With HSE06, we obtain for tetragonal Rb2NiH4 (space group No. 139) a theoretical minimum direct band gap of 3.039 eV.